First-principles data

Within DFT-PBEsol, La2P2SeS (Pnma) is found to have an energy of mixing from LaPS and LaPSe in the Pnma structure of 19.44 meV/atom. Ca substituting for Mg (13-fold site) in Mg2Ga (P-62m) (1 in 18) was studied in DFT (r2SCAN), where its substitution energy equals -0.66 eV. Within DFT (r2SCAN), O substituting for N (site 2 of 2) in Ta2CN (P-6m2) (8.33% O) is found to have a density of states within about 0.4 eV of the Fermi level of 0.452 states/eV per atom. Within hybrid DFT (HSE06), neutral In on the Mg site (In<sub>Mg</sub>) in Mg<sub>3</sub>In (P6<sub>3</sub>/mmc) (In-rich environment, 24 atoms per supercell) (remark: doubtful: it includes the strain energy of another functional's geometry) is found to have a defect formation energy of -0.10 eV. Within hybrid DFT (HSE06), a neutral Sr-site vacancy (V<sub>Sr</sub>) in SrMg<sub>5</sub> (P4/mmm) (Mg-rich environment, 54 atoms per supercell) (remark: doubtful: it includes the strain energy of another functional's geometry) is found to have a defect formation energy of 1.16 eV. A neutral Ga-site vacancy (V<sub>Ga</sub>) (site 3 of 3) in Nb<sub>2</sub>Ga<sub>3</sub>Al<sub>3</sub> (P-4m2) (32-atom cell, chemical potentials of the pure elements) was studied in BEEF-vdW, where its defect formation energy equals 2.17 eV. Ga-site Cr (Cr<sub>Ga</sub>) in Ga<sub>2</sub>Se<sub>2</sub>Te (I4<sub>1</sub>md) (substituted fraction x = 1/16) was studied in DD-r2SCANH, where its computed widest gap near the Fermi level equals 1.587 eV, its computed gap between filled and empty levels equals 1.587 eV, its net spin moment of the cell equals 3 μB and its largest spin moment on one atom equals 3.243 μB. Within r2SCAN+SOC, CaPt<sub>2</sub>In (P6<sub>3</sub>/mmc) is found to have a volume of 20.3 Å³/atom. IrNi<sub>5</sub>Zn<sub>4</sub> (P4/mmm) was studied in PET-OMat-S (machine-learned potential), where its energy of formation equals -0.19 eV/atom. Within DFT-PBEsol, CrTi<sub>2</sub>Te<sub>4</sub>(110) surface (C2/m) (film 3.6 angstroms in thickness) is found to have a density of states within about 0.2 eV of the Fermi level of 0.938 states/eV per atom, a spin polarisation near the Fermi level of 95.36 % and a largest spin moment on one atom of 3.835 μB. Hf<sub>2</sub>FeIr<sub>2</sub>CuGa<sub>2</sub> (P-4m2) was studied in DFT-PBEsol, where its energy of formation equals -0.55 eV/atom. Within PET-OMat-S (machine-learned potential), a neutral native C interstitial (C<sub>i</sub>) in MgSc<sub>2</sub>CSb (P4/mmm) (30-atom cell, chemical potentials of the pure elements) is found to have a defect formation energy of 1.12 eV.